ordered Cd0.875Zn0.125Te (space group F-43m, cubic); DFT-r2SCAN; Fröhlich α for holes: 0.71; electron Fröhlich coupling constant: 0.29
GaAlN2 (space group Pmc21); DFT-r2SCAN; Fröhlich α for holes: 1.6; electron Fröhlich coupling constant: 0.58
Ag2MgSnS4 (space group I-4); DFT-r2SCAN; Fröhlich α for holes: 1.0; electron Fröhlich coupling constant: 0.49
SbSiTe3 (space group R-3, rhombohedral); DFT-r2SCAN; Fröhlich α for holes: 0.89; electron Fröhlich coupling constant: 0.34
TiSn3O8 (space group Immm, orthorhombic); DFT-r2SCAN; Fröhlich α for holes: 2.7; electron Fröhlich coupling constant: 2.6
chalcopyrite AgGaS2; DFT-r2SCAN; Fröhlich α for holes: 0.87; electron Fröhlich coupling constant: 0.41
LaYV2O8 (space group I-4m2); DFT-r2SCAN; Fröhlich α for holes: 4.3; electron Fröhlich coupling constant: 2.9
stannite-type Cu2HgGeS4; DFT-r2SCAN; Fröhlich α for holes: 0.62; electron Fröhlich coupling constant: 0.23
α-BeBr2; DFT-r2SCAN; Fröhlich α for holes: 2.1; electron Fröhlich coupling constant: 0.85
X1-Y2SiO5; DFT-r2SCAN; Fröhlich α for holes: 6.6; electron Fröhlich coupling constant: 3.5
CuBe2GaTe4 (space group I-42m, tetragonal); DFT-r2SCAN; Fröhlich α for holes: 0.22; electron Fröhlich coupling constant: 0.20
wurtzite MgSe (space group P63mc); DFT-r2SCAN; Fröhlich α for holes: 1.7; electron Fröhlich coupling constant: 0.71
Cd4Te3Se (space group P-43m); DFT-r2SCAN; Fröhlich α for holes: 0.78; electron Fröhlich coupling constant: 0.31
Na3GaS3 (space group P2_1/c, monoclinic); DFT-r2SCAN; Fröhlich α for holes: 5.3; electron Fröhlich coupling constant: 2.1
takedaite (Ca3(BO3)2); DFT-r2SCAN; Fröhlich α for holes: 5.4; electron Fröhlich coupling constant: 2.6
ZnAl2Te2Se2 (space group C2, monoclinic); DFT-r2SCAN; Fröhlich α for holes: 0.74; electron Fröhlich coupling constant: 0.44
2H-SiC; DFT-r2SCAN; Fröhlich α for holes: 0.57; electron Fröhlich coupling constant: 0.33
SrGa2Se4 (space group Cccm, orthorhombic); DFT-r2SCAN; Fröhlich α for holes: 1.5; electron Fröhlich coupling constant: 0.99
ZrTiO4 (space group P2/c); DFT-r2SCAN; Fröhlich α for holes: 2.8; electron Fröhlich coupling constant: 3.2
YAgO2 (space group P63/mmc); DFT-r2SCAN; electron Fröhlich coupling constant: 1.4
ZnSiAsP (space group I2_12_12_1, orthorhombic); DFT-r2SCAN; Fröhlich α for holes: 0.16; electron Fröhlich coupling constant: 0.16
MgSiAsP (space group Cc, monoclinic); DFT-r2SCAN; Fröhlich α for holes: 0.28; electron Fröhlich coupling constant: 0.26
Sc2Se3 (space group Fddd); DFT-r2SCAN; Fröhlich α for holes: 0.95; electron Fröhlich coupling constant: 0.98
BaSe2 (space group C2/c); DFT-r2SCAN; Fröhlich α for holes: 2.8; electron Fröhlich coupling constant: 1.2